DFT results

Task: estimate the PBEsol result for PdCd (space group P4/mmm).
Answer: resistivity ρ at 300 K 3 micro-ohm cm

Q: What does r2SCAN give for In6GaSnO12 (space group R-3, no. 148)?
A: The resistivity ρ at 300 K is 13 micro-ohm cm.

Task: estimate the r2SCAN result for half-Heusler MgAuSn (space group F-43m).
Answer: resistivity ρ at 300 K 7 micro-ohm cm

Q: What does r2SCAN give for HfNb6Mo5 (space group P4/mmm, no. 123)?
A: The resistivity ρ at 300 K is 21 micro-ohm cm.

Q: What does r2SCAN give for Cu3Sn2Sb (space group P63/mmc, no. 194)?
A: The resistivity ρ at 300 K is 10 micro-ohm cm.

Q: What does r2SCAN give for NaAu2Tl (space group Pmma, no. 51)?
A: The resistivity ρ at 300 K is 25 micro-ohm cm.

Task: estimate the r2SCAN result for AlB2-type vanadium diboride (space group P6/mmm, no. 191).
Answer: resistivity ρ at 300 K 8 micro-ohm cm
Measurements on it find a resistivity of 23 μΩ cm (298 K).

Q: What does r2SCAN give for PrNi2AlSi2 (space group Cmmm, no. 65)?
A: The resistivity ρ at 300 K is 19 micro-ohm cm.

Q: What does PBEsol give for Ca2YN2 (space group P-3m1, no. 164)?
A: The resistivity ρ at 300 K is 10 micro-ohm cm.

Q: What does r2SCAN give for Sc5HfN5 (space group C2/m, no. 12)?
A: The resistivity ρ at 300 K is 20 micro-ohm cm.

Q: What does PBEsol give for Mg4PdCu (space group I422, no. 97)?
A: The resistivity ρ at 300 K is 6 micro-ohm cm.

Task: estimate the r2SCAN result for Lu6RhN4 (space group I4/mmm, no. 139).
Answer: resistivity ρ at 300 K 18 micro-ohm cm

Task: estimate the PBEsol result for KBi2 (space group Fd-3m, no. 227).
Answer: resistivity ρ at 300 K 27 micro-ohm cm

Q: What does r2SCAN give for cubic perovskite BaNbO3?
A: The resistivity ρ at 300 K is 10 micro-ohm cm.

Q: What does r2SCAN give for YTcRu (space group Ima2, no. 46)?
A: The resistivity ρ at 300 K is 55 micro-ohm cm.

Task: estimate the r2SCAN result for ScTi3C4 (space group Pm-3m).
Answer: resistivity ρ at 300 K 10 micro-ohm cm

Task: estimate the r2SCAN result for LiNiAl2 (space group Fm-3m, no. 225).
Answer: resistivity ρ at 300 K 5 micro-ohm cm

Task: estimate the r2SCAN result for Ti4Be2C5 (space group P-3m1, no. 164).
Answer: resistivity ρ at 300 K 12 micro-ohm cm

Task: estimate the PBEsol result for zirconium nitride (space group P63/mmc, no. 194).
Answer: resistivity ρ at 300 K 14 micro-ohm cm
As measured, ZrN (fcc, Fm-3m) has a resistivity of 21 μΩ cm.

Q: What does r2SCAN give for CaNi2Cu2Si (space group Cmmm, no. 65)?
A: The resistivity ρ at 300 K is 15 micro-ohm cm.

Task: estimate the r2SCAN result for DyCuAl3 (space group I4mm, no. 107).
Answer: resistivity ρ at 300 K 12 micro-ohm cm

Task: estimate the r2SCAN result for Na3Au2 (space group P42/mnm, no. 136).
Answer: resistivity ρ at 300 K 18 micro-ohm cm

Task: estimate the r2SCAN result for Ti4GeB4N (space group P63/mmc, no. 194).
Answer: resistivity ρ at 300 K 57 micro-ohm cm

Task: estimate the PBEsol result for Ta9IrSb2 (space group P-3, no. 147).
Answer: resistivity ρ at 300 K 292 micro-ohm cm